Relaxed structures from a DFT study of Si(OEt)4 adsorbed on fluorinated α-Al2O3(0001), with 15.3 bridging F per nm²

They can include metastable forms and reference structures, such as a clean host or a free molecule. Learned potentials proposed many of the starting structures, and made any amorphous part.

A slab (Al42C8F42H20O46Si), relaxed in r2SCAN+rVV10 with the first 28 atoms held:
159
Lattice="12.5758 0 0 -6.2879 10.891 0 0 0 30" pbc="T T F"
F 10.91 0.639 5
F 1.387 1.123 5.001
F 3.873 1.349 5.001
F 6.419 2.195 5.001
F 9.472 2.679 5
F -0.618 2.905 5
F 1.928 3.751 5
F 4.981 4.235 5
F 7.466 4.461 5
F -2.563 5.307 5
F 0.489 5.791 5
F 2.975 6.017 5
F 5.521 6.863 5
F -4.002 7.347 5
F -1.516 7.573 5
F 1.03 8.419 5.001
F 4.082 8.903 5
F 6.568 9.129 5
F -3.462 9.975 5
F -0.409 10.459 5
F 2.077 10.684 5
Al 5.391 1.038 5.824
Al 0.899 2.593 5.824
Al 8.984 4.149 5.824
Al 4.492 5.705 5.824
Al 0.001 7.261 5.824
Al -4.49 8.817 5.824
Al 3.594 10.373 5.824
Al 2.696 0.519 6.152
Al 10.779 2.074 6.152
Al 6.29 3.63 6.153
Al 1.798 5.186 6.152
Al -2.694 6.742 6.152
Al 5.39 8.298 6.152
Al 0.899 9.855 6.153
O 4.28 0.076 7.065
O 6.779 0.557 7.068
O 9.604 0.924 7.067
O -0.211 1.632 7.065
O 2.287 2.113 7.066
O 5.114 2.48 7.066
O 7.873 3.188 7.067
O 10.372 3.668 7.065
O 0.623 4.036 7.065
O 3.381 4.744 7.065
O 5.88 5.224 7.065
O 8.707 5.592 7.065
O -1.11 6.3 7.066
O 1.389 6.779 7.066
O 4.215 7.148 7.066
O 6.975 7.856 7.065
O -3.103 8.336 7.065
O -0.276 8.703 7.066
O 2.483 9.411 7.066
O 4.982 9.89 7.064
O -4.768 10.259 7.066
Al 0 0 7.878
Al 8.085 1.557 7.892
Al 3.596 3.112 7.88
Al -0.897 4.667 7.879
Al 7.187 6.223 7.88
Al 2.696 7.78 7.881
Al -1.795 9.336 7.88
Al 5.393 1.038 8.427
Al 0.902 2.593 8.424
Al 8.982 4.148 8.426
Al 4.492 5.705 8.426
Al 0.001 7.261 8.425
Al -4.491 8.817 8.425
Al 3.592 10.373 8.425
O 8.363 0.112 9.245
O 11.193 0.481 9.235
O 1.115 0.96 9.239
O 3.871 1.668 9.24
O 6.699 2.038 9.246
O 9.196 2.518 9.243
O -0.619 3.226 9.238
O 2.206 3.595 9.242
O 4.706 4.073 9.241
O 7.463 4.782 9.241
O -2.286 5.149 9.242
O 0.214 5.629 9.243
O 2.972 6.336 9.243
O 5.798 6.708 9.242
O 8.298 7.185 9.241
O -1.52 7.89 9.241
O 1.307 8.261 9.242
O 3.807 8.741 9.243
O 6.566 9.447 9.243
O -3.184 9.816 9.242
O -0.687 10.293 9.239
Al 10.783 2.074 10.15
Al 2.696 0.519 10.159
Al 6.291 3.63 10.165
Al 1.798 5.186 10.163
Al -2.694 6.742 10.158
Al 5.39 8.299 10.163
Al 0.897 9.854 10.161
Al 0.003 0.001 10.472
Al 8.086 1.553 10.502
Al 3.595 3.112 10.474
Al -0.896 4.668 10.474
Al 7.183 6.224 10.473
Al 2.695 7.78 10.476
Al -1.796 9.333 10.475
F 7.04 0.394 11.301
F 9.621 1.23 11.29
F -0.475 1.474 11.3
F 2.564 1.956 11.306
F 5.11 2.797 11.304
F 7.604 3.033 11.309
F -1.922 3.509 11.309
F 0.617 4.354 11.311
F 3.108 4.579 11.312
F 6.156 5.071 11.31
F 8.7 5.912 11.307
F -1.387 6.133 11.313
F 1.668 6.624 11.312
F 4.21 7.47 11.313
F 6.701 7.692 11.312
F -2.824 8.178 11.312
F -0.283 9.016 11.309
F 2.208 9.247 11.312
F 5.261 9.741 11.313
F -4.772 10.579 11.312
F -2.283 10.801 11.312
H 5.306 1.171 13.23
H 9.096 4.097 13.221
H 3.311 10.617 13.325
H 10.951 1.838 13.627
H 3.738 3.116 13.66
H 7.7 5.015 13.801
H -2.828 6.439 13.8
O 8.353 1.231 13.875
H 3.036 1.56 14.138
C 8.672 4.602 14.094
C 9.464 0.381 14.187
C 5.186 1.628 14.216
C 3.829 2.279 14.353
O 6.198 2.623 14.391
C 10.727 1.171 14.461
H 11.573 0.493 14.597
C -2.976 5.691 14.58
H -2.005 5.273 14.849
Si 7.679 2.254 14.948
H 5.306 0.837 14.967
H 2.917 10.651 15.05
O 8.477 3.654 15.145
H 10.624 1.775 15.364
H 3.687 2.664 15.364
H -3.394 6.183 15.459
O 7.685 1.493 16.384
H 5.765 3.321 17.087
C 7.482 2.136 17.643
H 5.369 1.717 17.726
H 8.156 2.994 17.723
C 6.043 2.57 17.829
H 7.766 1.409 18.407
H 5.903 3.001 18.822

A slab (Al42C8F42H20O46Si), relaxed in r2SCAN+rVV10 with the first 28 atoms held:
159
Lattice="12.5758 0 0 -6.2879 10.891 0 0 0 30" pbc="T T F"
F 10.91 0.639 5
F 1.387 1.123 5.001
F 3.873 1.349 5.001
F 6.419 2.195 5.001
F 9.472 2.679 5
F -0.618 2.905 5
F 1.928 3.751 5
F 4.981 4.235 5
F 7.466 4.461 5
F -2.563 5.307 5
F 0.489 5.791 5
F 2.975 6.017 5
F 5.521 6.863 5
F -4.002 7.347 5
F -1.516 7.573 5
F 1.03 8.419 5.001
F 4.082 8.903 5
F 6.568 9.129 5
F -3.462 9.975 5
F -0.409 10.459 5
F 2.077 10.684 5
Al 5.391 1.038 5.824
Al 0.899 2.593 5.824
Al 8.984 4.149 5.824
Al 4.492 5.705 5.824
Al 0.001 7.261 5.824
Al -4.49 8.817 5.824
Al 3.594 10.373 5.824
Al 2.696 0.52 6.153
Al 10.78 2.075 6.152
Al 6.288 3.63 6.153
Al 1.798 5.186 6.152
Al -2.694 6.742 6.152
Al 5.391 8.298 6.152
Al 0.899 9.854 6.152
O 4.28 0.076 7.066
O 6.778 0.556 7.065
O 9.605 0.924 7.065
O -0.212 1.632 7.065
O 2.287 2.113 7.068
O 5.113 2.48 7.068
O 7.874 3.188 7.065
O 10.371 3.668 7.065
O 0.622 4.036 7.065
O 3.382 4.744 7.068
O 5.88 5.224 7.066
O 8.707 5.592 7.066
O -1.11 6.3 7.066
O 1.388 6.78 7.065
O 4.216 7.148 7.065
O 6.975 7.855 7.065
O -3.103 8.335 7.066
O -0.277 8.703 7.066
O 2.483 9.412 7.066
O 4.982 9.892 7.066
O -4.767 10.258 7.065
Al 0.002 0.001 7.88
Al 8.085 1.556 7.879
Al 3.594 3.112 7.892
Al -0.897 4.668 7.879
Al 7.187 6.223 7.88
Al 2.696 7.779 7.878
Al -1.796 9.336 7.88
Al 5.389 1.039 8.426
Al 0.901 2.593 8.426
Al 8.984 4.149 8.425
Al 4.492 5.703 8.426
Al 0 7.262 8.424
Al -4.491 8.816 8.425
Al 3.595 10.373 8.424
O 8.363 0.113 9.24
O 11.188 0.482 9.242
O 1.111 0.958 9.238
O 3.872 1.669 9.245
O 6.7 2.038 9.239
O 9.199 2.517 9.242
O -0.621 3.224 9.241
O 2.206 3.594 9.244
O 4.704 4.073 9.245
O 7.464 4.78 9.241
O -2.286 5.15 9.242
O 0.213 5.63 9.239
O 2.971 6.34 9.238
O 5.798 6.706 9.241
O 8.299 7.184 9.242
O -1.519 7.892 9.243
O 1.307 8.263 9.24
O 3.807 8.742 9.242
O 6.564 9.447 9.24
O -3.184 9.816 9.241
O -0.685 10.296 9.24
Al 2.695 0.518 10.159
Al 10.782 2.074 10.162
Al 6.288 3.628 10.162
Al 1.798 5.188 10.154
Al -2.694 6.742 10.163
Al 5.39 8.298 10.158
Al 0.899 9.854 10.156
Al 8.087 1.558 10.473
Al 3.593 3.112 10.502
Al -0.898 4.668 10.473
Al 7.188 6.222 10.474
Al 2.695 7.781 10.474
Al -1.796 9.335 10.475
Al -6.286 10.889 10.475
F 7.054 0.4 11.299
F 9.601 1.242 11.31
F -0.483 1.467 11.312
F 2.547 1.949 11.296
F 5.117 2.793 11.307
F 7.603 3.025 11.309
F -1.922 3.511 11.313
F 0.617 4.356 11.306
F 3.108 4.599 11.3
F 6.157 5.068 11.305
F 8.701 5.911 11.311
F -1.383 6.135 11.312
F 1.662 6.628 11.307
F 4.209 7.466 11.312
F 6.701 7.694 11.307
F -2.824 8.18 11.312
F -0.281 9.025 11.312
F 2.208 9.249 11.311
F 5.26 9.735 11.31
F -4.773 10.572 11.307
F -2.282 10.804 11.31
H 5.602 1.152 13.208
H 1.372 2.833 13.265
H 4.774 5.665 13.36
H 1.747 5.304 13.636
H 8.043 1.632 13.67
H 7.002 6.806 13.694
O 3.287 3.117 13.876
H 7.103 5.06 14.019
H 1.314 10.852 14.069
C 5.979 1.37 14.21
C 1.882 3.214 14.151
C 7.441 1.009 14.333
C 1.45 4.636 14.445
C 5.155 5.922 14.355
C 6.666 6.002 14.353
O 5.825 2.769 14.467
H 0.363 4.681 14.547
H 4.718 6.885 14.634
H 5.381 0.791 14.925
H 1.639 2.557 14.992
Si 4.426 3.399 15.004
O 4.69 4.97 15.315
H 7.792 1.169 15.354
H 1.897 4.999 15.373
H 7.032 6.215 15.359
O 3.904 2.712 16.381
H 5.598 3.214 17.479
C 4.553 2.92 17.637
H 3.84 4.926 17.924
H 4.554 1.959 18.158
C 3.824 3.969 18.446
H 2.786 3.673 18.603
H 4.299 4.096 19.421

A slab (Al42C8F42H20O46Si), relaxed in r2SCAN+rVV10 with the first 28 atoms held:
159
Lattice="12.5758 0 0 -6.2879 10.891 0 0 0 30" pbc="T T F"
F 10.91 0.639 5
F 1.387 1.123 5.001
F 3.873 1.349 5.001
F 6.419 2.195 5.001
F 9.472 2.679 5
F -0.618 2.905 5
F 1.928 3.751 5
F 4.981 4.235 5
F 7.466 4.461 5
F -2.563 5.307 5
F 0.489 5.791 5
F 2.975 6.017 5
F 5.521 6.863 5
F -4.002 7.347 5
F -1.516 7.573 5
F 1.03 8.419 5.001
F 4.082 8.903 5
F 6.568 9.129 5
F -3.462 9.975 5
F -0.409 10.459 5
F 2.077 10.684 5
Al 5.391 1.038 5.824
Al 0.899 2.593 5.824
Al 8.984 4.149 5.824
Al 4.492 5.705 5.824
Al 0.001 7.261 5.824
Al -4.49 8.817 5.824
Al 3.594 10.373 5.824
Al 2.696 0.52 6.154
Al 10.78 2.075 6.152
Al 6.288 3.631 6.153
Al 1.798 5.186 6.153
Al -2.693 6.742 6.152
Al 5.39 8.298 6.152
Al 0.899 9.854 6.152
O 4.28 0.076 7.067
O 6.779 0.555 7.065
O 9.605 0.924 7.066
O -0.212 1.632 7.065
O 2.287 2.112 7.068
O 5.113 2.48 7.068
O 7.874 3.188 7.064
O 10.372 3.669 7.065
O 0.622 4.036 7.065
O 3.382 4.743 7.067
O 5.88 5.224 7.065
O 8.707 5.592 7.065
O -1.111 6.301 7.065
O 1.388 6.78 7.065
O 4.216 7.148 7.065
O 6.975 7.856 7.066
O -3.103 8.336 7.066
O -0.277 8.704 7.066
O 2.484 9.411 7.066
O 4.982 9.891 7.066
O -4.767 10.259 7.067
Al 0.001 0.001 7.879
Al 8.085 1.556 7.878
Al 3.593 3.112 7.893
Al -0.896 4.669 7.878
Al 7.187 6.223 7.878
Al 2.696 7.779 7.884
Al -1.795 9.336 7.881
Al 5.389 1.039 8.426
Al 0.902 2.594 8.426
Al 8.986 4.149 8.423
Al 4.49 5.705 8.426
Al 0.001 7.262 8.425
Al -4.49 8.817 8.425
Al 3.593 10.371 8.425
O 8.363 0.112 9.243
O 11.189 0.481 9.242
O 1.111 0.96 9.242
O 3.871 1.67 9.246
O 6.703 2.037 9.235
O 9.2 2.516 9.239
O -0.622 3.223 9.238
O 2.207 3.592 9.244
O 4.707 4.075 9.243
O 7.465 4.781 9.238
O -2.287 5.151 9.241
O 0.211 5.628 9.236
O 2.97 6.34 9.236
O 5.8 6.705 9.24
O 8.299 7.185 9.243
O -1.519 7.892 9.243
O 1.306 8.265 9.242
O 3.806 8.741 9.243
O 6.565 9.446 9.243
O -3.184 9.818 9.244
O -0.684 10.298 9.244
Al 6.292 3.629 10.15
Al 2.696 0.522 10.161
Al 10.781 2.074 10.157
Al 1.795 5.189 10.161
Al -2.693 6.742 10.163
Al 5.388 8.296 10.158
Al 0.9 9.853 10.164
Al 8.088 1.555 10.471
Al 3.597 3.118 10.504
Al -0.897 4.667 10.471
Al 7.187 6.223 10.472
Al 2.691 7.774 10.483
Al -1.795 9.336 10.476
Al -6.286 10.889 10.474
F 7.059 0.405 11.313
F 9.601 1.243 11.311
F -0.486 1.467 11.313
F 2.56 1.954 11.312
F 5.132 2.778 11.287
F 7.61 3.028 11.303
F -1.929 3.511 11.304
F 0.616 4.344 11.297
F 3.112 4.606 11.291
F 6.162 5.064 11.309
F 8.699 5.911 11.313
F -1.385 6.132 11.312
F 1.648 6.626 11.299
F 4.214 7.46 11.302
F 6.699 7.688 11.314
F -2.823 8.18 11.313
F -0.282 9.027 11.314
F 2.212 9.248 11.313
F 5.261 9.735 11.313
F -4.774 10.578 11.313
F -2.283 10.803 11.316
H 0.884 2.807 13.342
H 5.465 6.353 13.436
H 4.685 1.564 13.558
H 6.477 3.334 13.617
H -1.059 4.412 13.633
H 4.287 8.57 13.619
O 3.81 3.386 13.722
O 3.521 6.082 14.053
O 1.475 4.586 14.203
C 4.662 2.382 14.282
C 0.715 3.377 14.26
C 4.83 6.6 14.292
H -1.362 2.824 14.355
C -0.747 3.724 14.418
C 6.057 2.912 14.531
Si 3.067 4.594 14.517
C 4.75 8.097 14.485
H 5.75 8.515 14.612
H 6.711 2.105 14.87
H 1.052 2.757 15.102
H 4.224 2.006 15.21
H 5.269 6.126 15.18
H 6.042 3.685 15.302
H -0.931 4.207 15.379
H 4.156 8.341 15.368
O 3.417 4.336 16.094
H 2.87 6.237 16.732
H 0.88 4.762 16.978
C 2.977 5.219 17.127
C 1.672 4.745 17.728
H 3.767 5.238 17.883
H 1.775 3.727 18.105
H 1.376 5.394 18.555

A slab (Al42C8F42H20O46Si), relaxed in r2SCAN+rVV10 with the first 28 atoms held:
159
Lattice="12.5758 0 0 -6.2879 10.891 0 0 0 30" pbc="T T F"
F 10.91 0.639 5
F 1.387 1.123 5.001
F 3.873 1.349 5.001
F 6.419 2.195 5.001
F 9.472 2.679 5
F -0.618 2.905 5
F 1.928 3.751 5
F 4.981 4.235 5
F 7.466 4.461 5
F -2.563 5.307 5
F 0.489 5.791 5
F 2.975 6.017 5
F 5.521 6.863 5
F -4.002 7.347 5
F -1.516 7.573 5
F 1.03 8.419 5.001
F 4.082 8.903 5
F 6.568 9.129 5
F -3.462 9.975 5
F -0.409 10.459 5
F 2.077 10.684 5
Al 5.391 1.038 5.824
Al 0.899 2.593 5.824
Al 8.984 4.149 5.824
Al 4.492 5.705 5.824
Al 0.001 7.261 5.824
Al -4.49 8.817 5.824
Al 3.594 10.373 5.824
Al 2.696 0.52 6.154
Al 10.78 2.075 6.152
Al 6.288 3.631 6.153
Al 1.798 5.186 6.153
Al -2.694 6.742 6.152
Al 5.391 8.298 6.152
Al 0.899 9.854 6.152
O 4.28 0.076 7.066
O 6.779 0.555 7.065
O 9.605 0.924 7.066
O -0.212 1.632 7.065
O 2.287 2.112 7.068
O 5.113 2.48 7.068
O 7.874 3.188 7.064
O 10.372 3.668 7.065
O 0.623 4.035 7.065
O 3.382 4.743 7.067
O 5.88 5.224 7.065
O 8.707 5.592 7.065
O -1.11 6.3 7.065
O 1.388 6.78 7.065
O 4.216 7.148 7.065
O 6.975 7.855 7.066
O -3.103 8.335 7.066
O -0.277 8.703 7.066
O 2.483 9.412 7.066
O 4.982 9.891 7.066
O -4.767 10.258 7.066
Al 0.001 0.001 7.88
Al 8.084 1.556 7.878
Al 3.594 3.112 7.894
Al -0.895 4.668 7.879
Al 7.187 6.223 7.88
Al 2.696 7.779 7.878
Al -1.796 9.336 7.881
Al 5.389 1.039 8.426
Al 0.903 2.593 8.427
Al 8.986 4.149 8.424
Al 4.491 5.703 8.426
Al 0.001 7.261 8.425
Al -4.491 8.816 8.426
Al 3.594 10.372 8.425
O 8.363 0.111 9.244
O 11.188 0.481 9.243
O 1.11 0.958 9.24
O 3.871 1.668 9.245
O 6.704 2.037 9.234
O 9.201 2.516 9.239
O -0.62 3.223 9.24
O 2.208 3.592 9.246
O 4.705 4.074 9.243
O 7.466 4.781 9.238
O -2.285 5.15 9.242
O 0.214 5.629 9.239
O 2.97 6.338 9.238
O 5.799 6.705 9.241
O 8.299 7.185 9.244
O -1.519 7.892 9.244
O 1.306 8.264 9.241
O 3.807 8.741 9.241
O 6.564 9.445 9.242
O -3.184 9.817 9.243
O -0.684 10.297 9.244
Al 2.694 0.52 10.161
Al 10.782 2.074 10.159
Al 6.292 3.631 10.151
Al 1.8 5.184 10.163
Al -2.694 6.742 10.163
Al 5.389 8.296 10.159
Al 0.899 9.855 10.163
Al 8.089 1.556 10.471
Al 3.598 3.11 10.506
Al -0.896 4.668 10.472
Al 7.186 6.221 10.477
Al 2.692 7.779 10.47
Al -1.797 9.336 10.476
Al 6.289 10.887 10.474
F 7.059 0.405 11.314
F 9.601 1.243 11.312
F -0.485 1.465 11.313
F 2.548 1.95 11.301
F 5.135 2.776 11.282
F 7.612 3.03 11.3
F -1.924 3.511 11.309
F 0.618 4.351 11.302
F 3.114 4.594 11.308
F 6.16 5.063 11.309
F 8.701 5.91 11.312
F -1.383 6.134 11.312
F 1.659 6.627 11.305
F 4.207 7.461 11.303
F 6.698 7.689 11.313
F -2.823 8.18 11.313
F -0.282 9.027 11.315
F 2.209 9.245 11.314
F 5.259 9.733 11.312
F -4.774 10.572 11.309
F -2.283 10.803 11.313
H 0.772 2.772 13.297
H 5.109 1.327 13.387
H 2.886 6.821 13.537
H 6.499 3.428 13.588
H -0.79 4.752 13.619
H 5.281 7.609 13.682
O 3.882 2.891 13.788
C 4.962 2.044 14.197
C 0.714 3.342 14.229
O 1.722 4.359 14.206
H -1.434 3.247 14.296
H 4.148 8.799 14.34
C -0.64 3.991 14.386
C 6.231 2.828 14.457
C 3.466 6.765 14.462
C 4.566 7.8 14.482
O 4.052 5.468 14.569
H 7.056 2.146 14.677
Si 3.242 4.068 14.703
H 4.66 1.493 15.093
H 0.903 2.648 15.057
H 6.107 3.498 15.311
H 2.767 6.929 15.291
H -0.727 4.477 15.359
H 5.099 7.777 15.434
O 3.316 3.517 16.238
H 1.326 5.293 16.831
H 3.803 5.268 17.226
C 3.199 4.365 17.378
C 1.756 4.729 17.662
H 1.157 3.829 17.807
H 3.629 3.818 18.22
H 1.688 5.34 18.564

The free adsorbate (C8H20O4Si), relaxed in r2SCAN+rVV10:
33
C8H20O4Si
Si 0.045 -0.321 -0.024
C 1.959 3.104 -0.516
C 1.022 2.003 -0.951
O 0.885 1.063 0.117
H 2.942 2.698 -0.272
H 1.568 3.61 0.367
H 2.076 3.84 -1.314
H 1.414 1.492 -1.839
H 0.036 2.405 -1.205
C -3.72 -0.18 -1.219
C -2.431 -0.892 -0.884
O -1.432 0.08 -0.573
H -4.498 -0.903 -1.469
H -4.06 0.417 -0.372
H -3.577 0.484 -2.072
H -2.573 -1.56 -0.025
H -2.09 -1.501 -1.727
C 3.091 -1.352 -1.154
C 1.844 -2.158 -0.858
O 0.66 -1.39 -1.08
H 3.074 -0.986 -2.181
H 3.168 -0.495 -0.482
H 3.981 -1.971 -1.024
H 1.78 -3.023 -1.521
H 1.854 -2.524 0.174
C -1.622 -0.085 2.918
C -0.152 -0.352 2.673
O 0.06 -1.033 1.436
H -2.186 -1.019 2.909
H -1.763 0.393 3.889
H -2.03 0.572 2.148
H 0.418 0.583 2.678
H 0.256 -0.998 3.454
